Ba5La3S8 [R-3m] was studied in r²SCAN+rVV10, where its plasma energy equals 3.65 eV, its Fermi-surface rms average of v_F equals 6.77 ×10⁵ m/s, its resistivity–mean free path product (ρλ) equals 25.7 ×10⁻¹⁶ Ω m², its minimum plasma frequency equals 3.63 eV, its max. plasma freq. equals 3.67 eV and its product of resistivity and electron mean free path along the most favourable axis equals 25.4 ×10⁻¹⁶ Ω m².

Within r²SCAN, hexagonal Mn4AuGeC2 [No. 187] is found to have a maximum sphere-projected spin moment of 2.63 μ_B and an energy difference E_non-AM − E_AM between the most stable non-altermagnetic and altermagnetic orders of -16 meV per magnetic atom.

Within r²SCAN, tetragonal TaCuAu4 intermetallic [No. 123] is found to have a real part of the relative permittivity at 633 nm of -13 and an imaginary permittivity ε″ at 633 nm of 15.

tetragonal Zr2Pt2AlBi intermetallic [No. 122] was studied in r²SCAN, where its electron effective mass in the ab plane equals 0.76 m_e and its c-axis electron effective mass equals 1.1 m_e.

Within r²SCAN, Cu2HfSe2S [C2/m] is found to have a ΔE_f of -0.91 eV atom⁻¹.

Iridium-193 Mössbauer spectra of tetragonal ScIr2Al intermetallic [No. 123] was studied in r²SCAN, where its Ir isomer shift δ (vs. Ir metal) equals 0.07 mm/s.

orthorhombic Ca3Pd3Cu intermetallic [No. 63] was studied in r²SCAN, where its elastic modulus c44 equals 31.1 GPa, its elastic modulus c55 equals 27.1 GPa and its elastic modulus c66 equals 25.0 GPa.

Within r²SCAN+rVV10, tetragonal In4As3Se [No. 121] is found to have an indium 5s density of states at the Fermi energy per eV per indium atom of 0.17, an indium 5p density of states at the Fermi energy per eV per indium atom of 0.15, an arsenic 4s density of states at the Fermi energy per eV per arsenic atom of 0.070, an arsenic 4p density of states at the Fermi energy per eV per arsenic atom of 0.13 and a selenium 4p density of states at the Fermi energy per eV per selenium atom of 0.12.

Within r²SCAN, orthorhombic La8MgGa2 intermetallic [No. 71] is found to have a D_calc of 6.09 g cm⁻³.

Within r²SCAN+rVV10, orthorhombic cesium sulfide (Cs2S3) [No. 36] is found to have a first-order pressure coefficient of the electronic gap of 5.2 meV/GPa, a theoretical volumetric deformation potential of the energy gap of -0.08 eV, a theoretical logarithmic volume derivative of the minimum direct bandgap of -0.14 eV and an inverse volume compressibility of 15.3 GPa.

Within r²SCAN+U, Ba4Mo3O10 [C2/m] is found to have a shear modulus of 72.3 GPa, a tensile modulus of 186 GPa, a Poisson's ratio (μ) of 0.29, a D_calc of 6.70 g cm⁻³, an inverse volume compressibility of 144 GPa and an elastic anisotropy index Aᵁ of 0.20.

Within r²SCAN+rVV10, rhombohedral potassium lead tin chloride (K2PbSnCl6) [No. 146] is found to have a density-of-states mass of conduction electrons of 4.8 m_e, an effective density of states in the conduction band at 300 K of 2.6e+20 cm^-3, a gap to the next-higher conduction band of 0.00 eV, a hole effective mass m_p* of 0.90 m_e, a hole density-of-states effective mass of 0.86 m_e and an effective DOS N_v (T = 300 K) of 2e+19 cm^-3.

Within r²SCAN+U shifted to the HSE06 gap, AlTaW2O8 [P2/c] is found to have a theoretical offset of the absorption onset above the band gap of 0.21 eV, a direct absorption edge (α = 10 μm⁻¹) of 2.33 eV, a direct optical absorption coefficient α at λ = 589 nm of 2.4 per μm and a limiting efficiency of a 0.5-micrometre-thick solar cell based on the direct absorption spectrum of 27.4 %.

Within r²SCAN, tetragonal barium gold germanide (BaAu2Ge2) [No. 139] is found to have an atomic volume of 22.9 Å³/atom.

orthorhombic bismuth indium selenide (BiIn2Se4) [No. 74] was studied in r²SCAN+rVV10, where its interband part of Im ε(ω) at a photon energy of 0.5 eV equals 6.7, its interband part of Im ε(ω) at a photon energy of 0.75 eV equals 3.0, its interband part of Im ε(ω) at a photon energy of 1 eV equals 1.3, its interband part of Im ε(ω) at a photon energy of 1.25 eV equals 1.2, its interband part of Im ε(ω) at a photon energy of 1.5 eV equals 2.0 and its interband part of Im ε(ω) at a photon energy of 2 eV equals 3.5.

Fr2VOF4·H2O [C2/c] was studied in r²SCAN+U, where its theoretical min. direct gap equals 2.33 eV and its theoretical band gap in the presence of spin-orbit coupling equals 2.33 eV.

LaScIn [P4/nmm] was studied in r²SCAN, where its ⟨q_Bader⟩(La) equals 1.16 e, its ⟨q_Bader⟩(Sc) equals 1.21 e and its ⟨q_Bader⟩(In) equals -2.37 e.

Na2YAcSe4 [P2/m] was studied in r²SCAN+rVV10, where its theoretical min. direct gap equals 2.45 eV and its theoretical band gap in the presence of spin-orbit coupling equals 2.28 eV.

trigonal strontium titanium vanadium oxide (SrTiV2O8) [No. 164] was studied in r²SCAN, where its average Bader volume of Sr equals 17.5 Å3, its average Bader volume of Ti equals 6.8 Å3, its average Bader volume of V equals 7.6 Å3 and its average Bader volume of O equals 16.5 Å3.

Within r²SCAN, tetragonal Nb5Pt4Cu intermetallic [No. 123] is found to have a reflectivity (450 nm) of 55 %, a reflectivity (550 nm) of 61 %, a reflectivity (633 nm) of 63 % and a reflectivity (650 nm) of 64 %.

Within r²SCAN, AgIn6Ga2 [C2/m] is found to have a silver electric field gradient (V_zz) of -6.24 ×10²¹ V/m², a quadrupole asymmetry parameter for silver of 0.12, a gallium electric field gradient (V_zz) of -3.91 ×10²¹ V/m², a quadrupole asymmetry parameter for gallium of 0.44, an absolute value of eQV_zz/h at the gallium nucleus of 16.2 MHz and a highest pure quadrupole resonance frequency of gallium of 8.33 MHz.

rhombohedral cesium bismuth copper fluoride (Cs2BiCu3F12) [No. 166] was studied in r²SCAN+U, where its atomic volume equals 17.1 Å³/atom.

tetragonal Ti2Ni2Pd intermetallic [No. 127] was studied in r²SCAN (remark: metallic, and in good metals electrons carry most of the heat), where its K/G equals 2.42, its longitudinal elastic wave velocity (v_l) equals 5.98 km/s, its transverse wave speed c_T equals 3.09 km/s, its average sound speed v_avg equals 3.46 km/s, its Debye temperature (Θ_D) equals 432 K and its κ_L,min equals 1.2 W m⁻¹ K⁻¹.

Within r²SCAN, Sc2TiSnN [P4/mmm] is found to have a L* of 71, an a* of 1, a b* of 5 and a colour coordinate C* (CIELAB) of 5.

Within r²SCAN+rVV10, LuSI [Pmmn] is found to have a hole density-of-states effective mass of 0.79 m_e, an effective DOS N_v (T = 300 K) of 1.8e+19 cm^-3 and an energy separation between the two highest valence bands of 0.15 eV.

orthorhombic Zr3PN6 [No. 36] was studied in r²SCAN, where its ΔE_f equals -1.37 eV atom⁻¹.

Within r²SCAN, trigonal Ta3VC2As2 [No. 156] is found to have an elastic modulus c11 of 363 GPa, an elastic modulus c12 of 124 GPa, an elastic modulus c13 of 165 GPa, an elastic modulus c33 of 391 GPa, an elastic modulus c44 of 178 GPa and an elastic modulus c14 of 7.1 GPa.

Within r²SCAN, orthorhombic copper zinc fluoride (CuZnF4) [No. 65] is found to have a valence-band separation E_v1 − E_v2 within the VBM spin channel of 0.70 eV.

monoclinic barium gold oxide (Ba5Au2O2) [No. 12] was studied in r²SCAN+rVV10, where its D(E_F) with spin-orbit interaction equals 0.46 per eV per atom.

Within r²SCAN, triclinic strontium rhodium ruthenium oxide (Sr2RhRuO8) [No. 1] is found to have a shear modulus of 30.6 GPa, a tensile modulus of 78.8 GPa, a Poisson's ratio (μ) of 0.29, a D_calc of 4.84 g cm⁻³, an inverse volume compressibility of 58.1 GPa and an elastic anisotropy index Aᵁ of 1.3.

monoclinic Zr8O2N3 [No. 12] was studied in r²SCAN, where its unscreened free-electron (Drude) plasma energy equals 2.73 eV, its minimum Drude plasma frequency over polarization directions equals 2.29 eV, its lowest bulk plasmon energy equals 14.52 eV, its solar-weighted absorptance of an optically thick sample equals 49 %, its visible light transmission (VLT) through a 10 nm film equals 31 % and its bandwidth of hyperbolic dispersion equals 0.00 eV.

monoclinic Ag5Te2Se2 [No. 12] was studied in r²SCAN+rVV10, where its unscreened free-electron (Drude) plasma energy equals 2.44 eV, its minimum Drude plasma frequency over polarization directions equals 1.29 eV, its lowest bulk plasmon energy equals 12.75 eV, its solar-weighted absorptance of an optically thick sample equals 61 %, its visible light transmission (VLT) through a 10 nm film equals 41 % and its bandwidth of hyperbolic dispersion equals 0.00 eV.